Calculated properties

compound	space group	functional	shear modulus [GPa]	Young's modulus [GPa]
LiScTl	P63/mmc	DFT-r2SCAN	44	104
alpha-VO(SO4)	P4/n	r2SCAN+rVV10	56	132
YbZn2As2	P-3m1	DFT-r2SCAN	39	98
ZrOsSi	Pnma, #62	DFT-PBE	102	263